Computed values

We ran PBE on antimony on the cadmium site (site 2 of 2) in MgCd2Zn3O6 (R3) (1/4 substitution) (remark: doubtful) and found that its net μ_spin per cell is 0.123 μB and its maximum local spin moment is 0.013 μB.
We ran PBE on the (010) surface of Ga3As2Sb (Imm2) (18.5 Å film) and found that its VBM depth below vacuum is 4.5 eV.
We ran r2SCAN on the (11-20) surface of InGaNAs (P3m1) (5.6 Å film) and found that its electron affinity (EA) is 4.6 eV.
We ran PET-MAD-S 1.6 (machine-learned potential) on CuPt-ordered InAlP2 and found that its highest zone-center phonon frequency of the computed cell is 413.4 cm^-1.
We ran RPBE on a neutral Sn vacancy (next to 2 S and 4 Se) in a sheet of SnSSe (27-atom cell) (remark: doubtful) and found that its electron affinity (EA) is 4.9 eV.
When a neutral Si vacancy (site 2 of 5) in SnSi5 (P-3m1) (36-atom cell, Si-rich) is calculated with PBEsol, the defect formation energy is 1.2 eV.
We ran TPSS on an anti-CdCl2-type Cs2O(11-20) slab (d_slab = 10.3 Å) and found that its theoretical Eg is 1.0 eV. In experiments on bulk Cs2O (R-3m), the band gap is 2.0 eV.
We ran LDA on bismuth on the iridium site (site 2 of 2) in RuIr3O8 (Cmmm) (1/6 substitution) and found that its N(E) within ~0.4 eV of EF is 0.476 states/eV per atom.
We ran r2SCAN on Sc2O3 (C2/m) and found that its shortest interatomic contact is 1.998 Å.
When nitrogen on the oxygen site in a sheet of MgTiO3 (1/18 substitution) is calculated with HSE06 (remark: doubtful), the electron affinity (EA) is 2.9 eV.
We ran GFN1-xTB (tight binding) on Sn2GeSi (R3m) and found that its bulk modulus B0 is 67 GPa.
We ran PBE on a hcp Ru(10-10) slab (P6_3/mmc) (d_slab = 14.0 Å) and found that its WF is 4.8 eV. In experiments on the (10-10) surface of Ru (P63/mmc), the work function is 4.6 eV (single crystal, (10-10) face, recommended from several methods).
When a NiCu5(100) slab (C2/m) (d_slab = 8.2 Å) is calculated with r2SCAN+rVV10, the N(E) within ~0.2 eV of EF is 0.431 states/eV per atom.
When Zn2ZrTiO6 (C2/m) is calculated with PBE, the hole effective mass (harmonic mean over directions) is 0.892 m_0, the Voigt–Reuss–Hill shear modulus is 67.16 GPa, the Hill-averaged Young's modulus is 172.0 GPa and the highest zone-center phonon frequency of the computed cell is 730.6 cm^-1.
When In3PAsSb (P3m1) is calculated with PET-OMAD-S (machine-learned potential) (remark: without LO-TO splitting), the ω_max(Γ) is 301 cm^-1.
When CdHgZn2S4 (Cm) is calculated with PBEsol, the transverse sound velocity vt of the polycrystalline aggregate is 2.047 km/s and the Debye temperature ΘD from the average sound velocity is 244.4 K.
When a (001) surface slab of NiSi (~8 Å thick, outermost Ni replaced by Ti) is calculated with r2SCAN+SOC, the WF is 3.8 eV.
When a CaBGeP(100) slab (P4/nmm) (d_slab = 8.0 Å) is calculated with PBEsol, the mean nearest-neighbour (NN) spacing is 2.189 Å, the slab thickness d between the centres of the outermost atoms is 6.368 Å and the shortest interatomic contact is 1.818 Å.
We ran PET-MAD-S 1.6 (machine-learned potential) on HfTi3O8 (P-4m2) and found that its mean atomic volume is 10 A^3/atom.
We ran r2SCAN on manganese on the lithium site (site 1 of 2) in Li2TaNbO6 (R3) (1/8 substitution) and found that its energy of substitution is 2.3 eV.
We ran PBEsol on the (101) surface of SrFe2As2 (I4/mmm) (11.1 Å film) and found that its N(E) within ~0.2 eV of EF is 0.651 states/eV per atom, its spin polarisation in the vicinity of the Fermi level is -32.02 % and its maximum local spin moment is 1.935 μB.
When a neutral interstitial fluorine atom in beta-Ge3N4 (P6_3/m) (28-atom supercell) is calculated with PBEsol (remark: doubtful: the moment doesn't fit the electron count, so bands are partly filled on this k-mesh), the net μ_spin per cell is 0.578 μB and the maximum local spin moment is 0.184 μB.
When TaSi2 (P3212) is calculated with PBE, the N(E) within ~0.4 eV of EF is 0.299 states/eV per atom.
We ran PET-MAD-S 1.6 (machine-learned potential) on a Pt2Al3(10-10) slab (P-3m1) (d_slab = 7.3 Å) and found that its specific surface energy is 2.0 J m⁻².